Computed values

Compound, Space group, Case, Theory, Remark, Result
t-Hf0.5Zr0.5O2 (space group P42/nmc) with 3.12% Ge on cation sites and 1.56% uncompensated V_O per O site, -, "stress-free, one quasi-random Zr16Hf15GeO63 cell", GGA-PBEsol, the same calculation in r2SCAN+rVV10 missed its lab check; functionals disagree widely, mean static permittivity (at fixed strain) 71.8; lowest principal static permittivity (at fixed strain) 20.5; middle principal static permittivity (at fixed strain) 80.2; highest principal static permittivity (at fixed strain) 114.7
the gas-phase reaction HfF2Cl2 → HfFCl2 + F, -, -, ωB97M-V//PBE0-D3(BJ), not checked against measurements, bond dissociation enthalpy at 298 K 660.5 kJ/mol; Gibbs energy of reaction at 298 K and 1 bar 618 kJ/mol; Gibbs energy of reaction at 500 K and 1 bar 590 kJ/mol; Gibbs energy of reaction at 700 K and 1 bar 562 kJ/mol
cubic BAs, "F-43m, cubic", "Mg interstitial (Mg_i), charge +2", HSE, "from a small supercell, whose images affect the defect strongly", distance from Mg to B (the 4 nearest B) 2.16 Å; stretching force constant between Mg and B (the 4 nearest B) 6.7 eV/Å²; distance from Mg to As (the 6 nearest As) 2.50 Å; stretching force constant between Mg and As (the 6 nearest As) 5.8 eV/Å²
the aqueous equilibrium [W(OH)3(H2O)3]⁺ ⇌ [W(OH)4(H2O)2] + H⁺, -, -, r2SCAN-D4/SMD//B3LYP-D4 with 12 explicit outer waters, the same calculation in ωB97M-V/SMD missed its lab check; the method's mean absolute error on like measurements is 2.6 log units, pKa at 25 °C 2.8
the reaction OOH* → O2* + H* on Rh(111), -, -, rev-vdW-DF2, not checked against measurements; a bond is so stretched that an adsorbate may be little more than its pieces, reaction energy (each species adsorbed separately) -0.44 eV
Si3Ge (space group P-4m2) in which Al replaces 3.12% of the Ge atoms (3.8×10²⁰ cm⁻³), -, "ordered alloy, periodic array of neutral dopants, at the undoped r2SCAN lattice, no spin-orbit coupling", r²SCAN, not checked against measurements, Fermi level below the valence band edge (undoped host with as many holes in jellium) 0.187 eV
anatase polymorph of TiO2 with 1 Sc and 1 Sb incorporated substitutionally at Ti sites for every 8 formula units, -, "lowest arrangement found, stress-free", DFT-LDA, the same calculation in r2SCAN+rVV10 missed its lab check; these methods wrongly put other TiO2 phases below rutile, energy relative to the rutile phase 12.2 meV per formula unit
vitreous Ga2O3, -, "reaction Ga-O + H2O → Ga-OH + H-O of one molecule with one Ga-O bond, at one 1.84 Å bond picked as typical, with the attacked Ga bonded to 4 O, and the leaving O to 3 Ga at angles of 114° and 114° to the bond, in the product", r2SCAN+rVV10, a learned potential made the glass; other bonds change too; the attacked bond doesn't fully break, Bader charge of the attacked Ga 1.99 e; Bader charge of the leaving O -1.31 e; Bader charge of the molecule's O -1.32 e; Bader charge of the transferred H 0.64 e